We ran PBEsol ΔSCF on r2SCAN geometries on the complex formed by a beryllium dopant on an aluminum site and a titanium dopant on an aluminum site in wurtzite aluminium nitride (charge 0, atom: N with 1 Ti at 1.88 Å, 2 Al at 1.89 Å and 1 Be at 1.93 Å, 1.9 Å from the defect) (remark: such values missed their lab check) and found that its N 1s binding energy shift with respect to the pristine bulk is -0.14 eV.
When a tellurium dopant on an arsenic site in luzonite Ga3AlAs4 (P-43m) (chemically ordered alloy, elemental reservoirs (Δμ_i = 0 for all species)) is calculated with r2SCAN with HSE06 band edges (remark: not checked against measurements), the formation energy ΔE_f with the Fermi level at the center of the bandgap is 0.52 eV and the equilibrium charge state for a mid-gap Fermi level is 1 e.
We ran hybrid DFT (HSE06) on interstitial O near the interface of amorphous HfO2 on amorphous InGaZn4O7 (0.3 Å into the amorphous HfO2 from interface 2, bonded to 1 O at charge +2, bonded to 1 Hf + 1 In + 1 Zn at charge -2) (remark: one site in one model; a metastable level; includes a wider rearrangement of the stack; not converged with the cell's size; this method missed its lab check) and found that its (-1/-2) charge transition level above the a-InGaZn4O7 VBM is 1.77 eV, its depth of the (-1/-2) defect level below the conduction band edge of amorphous InGaZn4O7 is 0.70 eV, its (-1/-2) charge transition level above the a-HfO2 VBM is 1.78 eV and its depth of the (-1/-2) defect level below the conduction band edge of amorphous HfO2 is 3.77 eV.
When a surface Al atom (bonded to 9 Al, and to Cu of the adsorbate; 0.1 Å below the adsorbate-free surface's top heavy atom; one of 3 alike) beside the adsorbed product of the step Cu(acac)2 → Cu(acac)* + acac* on pristine Al(111) (0.91 nm⁻² coverage) is calculated with PBEsol ΔSCF on r2SCAN+rVV10 geometries (remark: its lab check passed, but had no case like this; the product may have lower forms), the Al 2p3/2 core-level binding energy (CLBE, Fermi-level reference, aligned to one measured peak) is 72.49 eV and the aluminum 2p3/2 core-electron binding energy shift (ΔCEBE) from the same level in the substrate is -0.15 eV.
We ran transition-state theory on r2SCAN+rVV10 on one triplet O2 molecule in Ta2O5 in the amorphous state (at one cell's bottleneck, in a ring of 6 Ta and 6 O atoms, centred 1.72 Å from the nearest atom of the undisturbed glass, closest contact O to O 2.51 Å) (remark: not checked against measurements; a learned potential made the glass; the search can miss sites where the gas takes an electron or reacts; uncertain by an order of magnitude or more; a real film may be far more permeable) and found that its log_10 of the 25 °C dilute-gas permeability through that cell, expressed in mol s⁻¹ m⁻¹ Pa⁻¹ is -29.0, its log_10 of the 200 °C dilute-gas permeability through that cell, expressed in mol s⁻¹ m⁻¹ Pa⁻¹ is -24.0 and its log_10 of the 400 °C dilute-gas permeability through that cell, expressed in mol s⁻¹ m⁻¹ Pa⁻¹ is -21.4.
When the etch step (*N)2(*NH)Ti(NH2) + HF(g) → (*N)2(*NH)TiF + NH3(g) (HF replacing NH2; Ti in place of the reacting Si atom) on NH2/NH-terminated β-Si3N4(0001) (6.0 NH2/nm², 6.0 NH/nm²) (simulation cell of 1.50 nm²) is calculated with HSE06-D3(BJ)//r2SCAN+rVV10 (remark: not checked against measurements), the ΔE_rxn with reactants and products at infinite separation is -1.25 eV, the energy of reaction from infinitely separated reactants to surface-bound products prior to desorption is -1.50 eV and the desorption energy E_des of the volatile product is 0.25 eV.
We ran DFT (r2SCAN) on an O atom (bonded to 2 In and 2 Ga; 3.81 Å from the defect) at interstitial H (charge +1; as a hydroxyl; nearest metals In at 2.6 Å, Ga at 2.7 Å, In at 2.7 Å, In at 2.8 Å and In at 2.8 Å) in amorphous 3:1:1 indium-gallium-zinc oxide (remark: not checked against measurements; a learned potential made the glass; without the cell's charged background, about 0.2 eV higher per unit of positive charge; with the core hole its sign may differ) and found that its initial-state oxygen 1s core-electron binding energy minus its mean value in the film without defects is 0.80 eV and its defect-induced initial-state shift in the O 1s binding energy of the same atom is 0.10 eV.
We ran transition-state theory with Eckart tunneling on CCSD(T)//ωB97X-D3(BJ) on gas-phase protolytic ligand exchange between AlH(CH3)2 and CH3CH(CH3)OH forming Al(CH3CH(CH3)O)(CH3)2 and H2 (remark: the same calculation in ωB97M-V missed its lab check on rates; overstated, as the saddle lies below the reactants) and found that its log10 of the high-pressure-limit rate constant (cm³ molecule⁻¹ s⁻¹) at 100 °C is -11.0, its log10 of the high-pressure-limit rate constant (cm³ molecule⁻¹ s⁻¹) at 200 °C is -11.9, its log10 of the high-pressure-limit rate constant (cm³ molecule⁻¹ s⁻¹) at 300 °C is -12.5 and its log10 of the high-pressure-limit rate constant (cm³ molecule⁻¹ s⁻¹) at 400 °C is -12.9.
We ran optB88-vdW//rev-vdW-DF2 on the reaction Al(CH3CH(CH2)CH3)3Cl* → Al(CH3CH(CH2)CH3)2Cl* + CH3CH(CH2)CH3* on Al-terminated NiAl(100) (remark: this method puts whole depositions too far uphill) and found that its reaction energy for separately adsorbed reactants and products is -1.05 eV.
When the aqueous cleavage of the Si-O bond of Si(OSiH3)3-OH (a cluster model of SiO2) by OH⁻ with N(CH3)4⁺ (with 3 extra water molecules treated explicitly, 1 mol L⁻¹ preassembled etchant, via an associative pathway) is calculated with PBE0-D3(BJ)/SMD//B3LYP-D4 (remark: this method missed its lab check; the change with temperature is unreliable), the log10 k (Eyring, per bond, k in s⁻¹, 80 °C, 1 M preassociated etchant) is 2.1.
When the post-reactive complex for MoOF4 + TiCl4 → MoOClF3 + TiCl3F (ligand exchange, gas phase) (calculated as a singlet) is calculated with PW6B95-D3(BJ)//ωB97X-D3(BJ) (remark: not checked against measurements), the enthalpy at 298 K with respect to the infinitely separated reactants is -47.3 kJ mol⁻¹.
We ran r2SCAN+rVV10 on the ligand transfer F* + HCOOH → HCOO* + HF, which hands HCOO to a top Al atom (originally bonded to 2 O and 2 F) on amorphous Al2O3 surface with an F coverage of 7.2 nm⁻² (surface area of 1.11 nm² per cell) (remark: this method missed its lab check on barriers; no saddle was found; one patch of a glass that a learned potential made; the barrier may be largely the molecule's release from another site; the ligand ends on another atom; the surface is metastable, as it has a lower form) and found that its ΔE‡ relative to the adsorbed state is 1.18 eV.
When aqueous [Ce(C2O4)2(H2O)5] (capped square antiprismatic, singlet, ligand bound by 4 carboxyl O; ligand, in any protonation state: oxalate) is calculated with B3LYP-D4/C-PCM with no outer waters, the shortest cerium–carboxyl oxygen bond length is 2.314 Å, the maximum bond length d(Ce–O) to the ligand's carboxyl oxygen is 2.338 Å, the shortest Ce–OH2 bond length is 2.531 Å and the length of the longest cerium–water bond is 2.575 Å.
When Cd in solid solution in zirconium monocarbide (Fm-3m) (rich limits from the elemental reference phases or the onset of spontaneous vacancy formation, neglecting secondary compound phases) is calculated with PBEsol on r2SCAN geometries (remark: the same calculation in r2SCAN missed its lab check; this route is in doubt), the equilibrium activation energy for diffusion by the Zr vacancy mechanism, relative to its most stable site (Zr-rich limit) is 11.39 eV and the C-rich equilibrium activation enthalpy of diffusion via V_Zr, with its most stable site as the zero of energy is 8.48 eV.
We ran LAK on r2SCAN geometries on a Zn atom (bonded to 4 O; 3.72 Å from the defect) at interstitial H (charge -1; as a hydroxyl; nearest metals Zn at 2.1 Å, Zn at 2.3 Å, Zn at 2.4 Å, In at 2.5 Å and In at 2.7 Å) in amorphous 2:1:3 indium-gallium-zinc oxide (remark: such values missed their lab check; a learned potential made the glass; the structure isn't a minimum in HSE06; metals trap two of the electrons, and in HSE06 such forms are almost never as stable as charge +1; includes a lasting rearrangement of the glass) and found that its QCC C_Q for Zn-67 is 16.0 MHz.
When an uncharged 180° domain wall in the SnS-prototype PbGeSe2 monolayer with germanium and selenium above and lead and selenium below (initialized with the wall between two rows, supercell of 10 cells with two walls) is calculated with DFT-PBEsol (remark: not checked against measurements; the wall may be at a saddle, and functionals differ widely), the domain wall formation energy (< 0 when stripe domains are lower in energy) is 35.95 meV/Å, the DW thickness via the steepest gradient between neighboring rows is 4.0 Å and the ratio of the peak polar displacement between domain walls to that of the monodomain layer is 1.01.
We ran ωB97M-V/SMD//B3LYP-D4 with 12 explicit outer waters and a learned potential's vibrations on the aqueous conversion of [Ca(C2H5O7P2)(H2O)6]⁻ (pentagonal bipyramidal, singlet, ligand bound by 1 phosphoryl O, protonated at alcohol O and phosphoryl O) to [Ca(C2H5O7P2)(H2O)7]⁻ (square antiprismatic, singlet, ligand bound by 1 phosphoryl O, protonated at alcohol O and phosphoryl O) (balanced by liquid water; ligand, in any protonation state: 1-hydroxyethane-1,1-diphosphonate) (remark: not checked against measurements; unsure by about 10 kJ/mol) and found that its standard free energy change ΔG° at 25 °C is 4.0 kJ mol⁻¹.
We ran ωB97M-V/SMD//B3LYP-D4 on Int2 of Si-Si bond breaking in SiF3-Si(OH)3 by HF2⁻ in aqueous solution (cluster model of silicon) (3 further explicit waters, etchant at 1 mol/L, associative path; at this point: adduct) and found that its Si-Si Wiberg bond order (bond to the leaving group) is 0.76, its IAO charge on the central Si atom is 1.66 e and its IAO atomic charge on the departing Si atom is 1.31 e.
When a tungsten dopant on a germanium site in rutile germanium oxide (P42/mnm) (charge state +1, 1 unpaired electron, free-carrier scattering neglected, defect concentration 1 × 10²⁰ cm⁻³, T = 300 K, RTA) is calculated with PBEsol (partly with r2SCAN force constants) + T-matrix and Boltzmann transport (remark: the same calculation in r2SCAN missed its lab check on dopants that give free carriers; the defect's scattering is probably a little low; leaves out scattering by the defect's spin or reorientation), the vibrational frequency below which modes carry 50% of the phonon heat flux is 3.9 THz and the mean free path below which phonons carry 50% of the heat is 42 nm.
We ran DFT (r2SCAN) on C on O's site with added H near the interface of amorphous Al2O3 on amorphous InGa3Zn2O8 (1.0 Å into the amorphous InGa3Zn2O8 from interface 1) (remark: one site in one model; shallow levels aren't counted; the passivant doesn't stay bonded at the defect; includes a wider rearrangement of the stack; its depth differs with its charge) and found that its equilibrium charge state over the entire bandgap of amorphous InGa3Zn2O8 is 7 e.
We ran DD-PBE0 on HSE06 geometries on the complex formed by an aluminum dopant on a gallium site and a manganese dopant on a gallium site in alpha-gallium(III) nitride (charge +1, spin 3/2, about C1 symmetry, nucleus: Mn with 4 N at 1.87 to 1.93 Å, part of the defect and with the most spin) (remark: not checked against measurements; the sign means little, as η is near 1) and found that its manganese-55 quadrupolar coupling constant is 70.6 MHz.
We ran HSE06-D3(BJ)//r2SCAN+rVV10 on the reaction Sn(Me2amd)* + F* + H(Me2amd)(g) → Sn(Me2amd)2* + HF(g) (Me2amd = N,N'-dimethylacetamidinate) at a top Sn atom (originally bonded to 5 O and 1 F) on fluorine-terminated rutile SnO2(110) at 9.3 F nm⁻² (surface area of 1.29 nm² per cell) (remark: not checked against measurements; a state may be metastable; sensitive to the slab's thickness) and found that its reaction energy for uptake of the ligand is 0.66 eV.
When a silicon dopant on a gallium site in Ga7AlAs8 (gallium aluminum arsenide) (F-43m) (alloy with ordered site occupancy, 4a crystallographic site with 4 adjacent arsenic atoms, 2.46 Å away on average, μ_i set to the energy per atom of each pure element) is calculated with rev-vdW-DF2 with HSE06 band edges (remark: not checked against measurements), the formation energy ΔE_f with the Fermi level at the center of the bandgap is 0.83 eV and the equilibrium charge state for a mid-gap Fermi level is 1 e.
We ran RPBE//rev-vdW-DF2 on splitting of chemisorbed SiICH3 into adsorbed SiCH3 and an iodine adatom on Si-terminated Mo5Si3(110) and found that its E_TS − E_IS, with the adsorbed reactant as initial state is 0.30 eV.